MgLaCoAl2 (P4/mmm), neutral Al-on-La antisite, 30-atom cell, from the pure elements
functional: PET-MAD-S 1.6 (machine-learned potential)
formation enthalpy: 1.97 eV

monoclinic In6GaSn2 (C2/m, No. 12), neutral Sn vacancy (VSn), 27-atom supercell, elemental reference states
functional: HSE06
remark: doubtful: it includes the strain energy of another functional's geometry
formation enthalpy: 0.30 eV